Calculated properties

compound; system; theory; remark; result
non-crystalline In-Zn oxide of metal composition In:Zn = 1:2; O atom (neighbours Zn at 2.00 Å (which has 4 O), In at 2.09 Å (5 O), In at 2.21 Å (6 O), Zn at 2.33 Å (5 O)), defect-free, quenched sample 1; LAK ΔSCF on r2SCAN geometries; "not checked against measurements; a learned potential made the glass"; oxygen 1s core-level binding energy minus its mean value in the film without defects -0.31 eV
a-In–Ga–Zn–O with cation ratio In:Ga:Zn = 2:1:1; "O atom (of a hydroxyl; neighbours Ga at 1.89 Å (which has 4 O), Zn at 2.04 Å (5 O); H at 1.005 Å; 1.0 Å from the defect) at interstitial H (charge +1; as a hydroxyl; nearest metals Zn at 2.3 Å, Ga at 2.4 Å, Zn at 2.9 Å, Zn at 3.0 Å and In at 3.0 Å)"; HSE06 ΔSCF on r2SCAN geometries; "a learned potential made the glass; the structure isn't a minimum in HSE06; without the cell's charged background, about 0.2 eV higher per unit of positive charge"; oxygen 1s core-level binding energy minus its mean value in the film without defects 1.27 eV
metal–insulator–metal stack of o-Hf₀.₅Zr₀.₅O₂ and two W(001) contacts, enriched in oxygen by 6.0 atoms per nm²; "O atom (bonded to 1 W at 2.02 Å and 2 Hf at 2.11 to 2.32 Å; 1.7 Å into the orthorhombic Hf0.5Zr0.5O2 from the electrode's outer plane that the polarization points away from) in a stack"; r2SCAN ΔSCF; "atoms' shifts narrowly missed their lab check; one small model of the interface; the stack has a lower, rebuilt form; the shift's zero is unsure by a few tenths of an eV"; O 1s binding energy shift with respect to the average peak position in orthorhombic Hf₀.₅Zr₀.₅O₂ at 3–5.5 Å from the metal -0.68 eV
monoclinic zirconium oxide; La substitutional on Zr (La_Zr), charge -1, atom: O with 2 Zr at 1.98 to 2.10 Å and 1 La at 2.27 Å, 2.3 Å from the defect; r2SCAN ΔSCF; such values missed their lab check; "O 1s binding energy shift with respect to the corresponding site in the pristine bulk -0.49 eV; O 1s core-level binding energy shift relative to the average over O sites in the perfect crystal -0.71 eV; O 1s BE shift due to initial-state effects, relative to the same lattice site in the pristine bulk -0.52 eV; ΔE_B(O 1s) due to final-state effects (vs. the same site in the pristine host) 0.03 eV"
hydroxylated α-Al2O3(0001), with 15.3 bridging OH per nm²; "O atom (in a molecule with no bond to the surface; bonded to H and C; accepting 2 H bonds from O, donating an H bond to O) of intact adsorbed MeOH, coverage 0.73 per nm²"; HSE06 ΔSCF on r2SCAN+rVV10 geometries; not checked against measurements; O 1s core-level shift (CLS) with respect to O bonded to H and C in gas-phase MeOH -2.26 eV
non-crystalline Ga-Zn oxide of metal composition Ga:Zn = 1:5; O atom (neighbours Zn at 1.96 Å (which has 4 O), Zn at 2.03 Å (4 O), Zn at 2.05 Å (4 O), Zn at 2.10 Å (4 O)), defect-free, quenched sample 2; HSE06 ΔSCF on r2SCAN geometries; "not checked against measurements; a learned potential made the glass"; oxygen 1s core-level binding energy minus its mean value in the film without defects -0.21 eV
bare Cu(111) surface; "O atom (in C5MoO5; bonded to C; one of 5 alike) of the adsorbed product of the step Mo(CO)6 → Mo(CO)5* + CO*, coverage 1.14 per nm²"; PBEsol ΔSCF on r2SCAN+rVV10 geometries; "not checked against measurements; the product may have lower forms"; core-level shift (CLS) of O 1s, after addition of the surface's pre-adsorption work function, with respect to O bound to C in the free hexacarbonylmolybdenum(0) molecule -2.50 eV
Al₂O₃/Si(001) stack; "O atom (bonded to 1 Si at 1.63 Å and 1 Al at 1.73 Å with an angle of 161°; 3.3 Å from the defect's centre; 1.2 Å into the amorphous Al2O3 from the interface) at a Si dangling bond (backed by three Si) (charge -1; 0.2 Å into the Si from the interface) in a stack"; r2SCAN ΔSCF on HSE06 geometries; "atoms' shifts narrowly missed their lab check; one small model of the interface"; O 1s CLS vs. the same atom with the defect absent -0.52 eV
alpha-quartz silicon dioxide; As-Ga pair (As_Si–Ga_Si), charge 0, atom: O with 1 As at 1.65 Å and 1 Ga at 1.89 Å, 1.6 Å from the defect; r2SCAN ΔSCF; such values missed their lab check; "O 1s binding energy shift with respect to the pristine bulk 0.09 eV; initial-state term of ΔE_B(O 1s) (defective minus perfect crystal) 0.92 eV; final-state contribution to the O 1s core-level shift relative to the perfect crystal -0.83 eV"
non-crystalline In-Ga oxide of metal composition In:Ga = 1:1; "O atom (neighbours Ga at 1.82 Å (which has 4 O), Ga at 1.90 Å (4 O), In at 2.25 Å (5 O), In at 2.56 Å (7 O); 2.57 Å from the defect) at an O vacancy (charge +2; the missing O was bonded to 2 In and 1 Ga; nearest metals Ga at 2.5 Å, In at 2.5 Å, In at 2.6 Å, Ga at 2.7 Å and In at 3.4 Å)"; r2SCAN ΔSCF; "not checked against measurements; a learned potential made the glass; without the cell's charged background, about 0.2 eV higher per unit of positive charge"; oxygen 1s core-level binding energy minus its mean value in the film without defects 0.93 eV
amorphous In-Ga-Zn oxide (In:Ga:Zn = 1:1:2); "O atom (neighbours Zn at 1.94 Å (which has 3 O), Zn at 1.96 Å (4 O), Zn at 2.11 Å (4 O), Zn at 2.26 Å (4 O); 2.72 Å from the defect) at an O vacancy (charge 0; the missing O was bonded to 1 In, 1 Ga and 2 Zn; nearest metals Ga at 1.7 Å, Zn at 1.7 Å, In at 1.8 Å, Zn at 2.3 Å and In at 3.4 Å)"; r2SCAN ΔSCF; "not checked against measurements; a learned potential made the glass"; oxygen 1s core-level binding energy minus its mean value in the film without defects -0.18 eV
cubic indium sesquioxide; Si-vacancy pair (Si_In–V_O), charge +3, on the In site with 6 O at 2.13 to 2.23 Å, atom: O with 1 Si at 1.66 Å and 3 In at 2.38 to 2.43 Å, 1.7 Å from the defect; r2SCAN ΔSCF; such values missed their lab check; "O 1s binding energy shift with respect to the pristine bulk 1.72 eV; initial-state term of ΔE_B(O 1s) (defective minus perfect crystal) 1.26 eV; final-state contribution to the O 1s core-level shift relative to the perfect crystal 0.46 eV"
a-In–Ga–Zn–O with cation ratio In:Ga:Zn = 1:1:4; "O atom (of a hydroxyl; neighbours Zn at 2.01 Å (which has 5 O), Zn at 2.05 Å (4 O), Zn at 2.12 Å (5 O); H at 0.976 Å; 0.98 Å from the defect) at an O vacancy holding two H (charge +2; as one H on metal and a hydroxyl; the missing O was bonded to 4 Zn; nearest metals Zn at 2.0 Å, Zn at 2.3 Å, Zn at 2.3 Å, Zn at 2.3 Å and Zn at 3.5 Å)"; HSE06 ΔSCF on r2SCAN geometries; "a learned potential made the glass; without the cell's charged background, about 0.2 eV higher per unit of positive charge"; oxygen 1s core-level binding energy minus its mean value in the film without defects 1.70 eV
a-In–Ga–Zn–O with cation ratio In:Ga:Zn = 3:1:1; O atom (neighbours In at 2.13 Å (which has 5 O), Ga at 2.16 Å (5 O), In at 2.22 Å (5 O), In at 2.27 Å (5 O)), defect-free, quenched sample 2; LAK ΔSCF on r2SCAN geometries; "not checked against measurements; a learned potential made the glass"; oxygen 1s core-level binding energy minus its mean value in the film without defects 0.05 eV
InGaZnO₄ (amorphous); "O atom (of a hydroxyl; neighbours In at 2.15 Å (which has 6 O), Zn at 2.25 Å (5 O), In at 2.31 Å (6 O); H at 0.975 Å; 0.97 Å from the defect) at interstitial H (charge -1; as a hydroxyl; nearest metals Ga at 2.7 Å, In at 2.8 Å, In at 2.8 Å, Zn at 2.9 Å and In at 2.9 Å)"; r2SCAN ΔSCF; "a learned potential made the glass; it may ionize in a larger cell; metals trap two of the electrons, and in HSE06 such forms are almost never as stable as charge +1; without the cell's charged background, about 0.2 eV higher per unit of positive charge"; oxygen 1s core-level binding energy minus its mean value in the film without defects 0.75 eV
TaN(100) (cubic, clean, distorted); "O atom (bonded to H and C, and to Ta of the surface; donating an H bond to O) of intact adsorbed acetylacetone (enol), coverage 0.65 per nm²"; RPBE ΔSCF on r2SCAN+rVV10 geometries; "not checked against measurements; the thin slab distorts; the surface is metastable, as it has a lower form; the slab is probably too thin, so it may be 0.4 eV off; at best metastable, as a reacted form is lower"; core-level O 1s binding-energy shift (relative to O bonded to H and C in gaseous Hacac, after adding the adsorbate-free surface's work function) -2.31 eV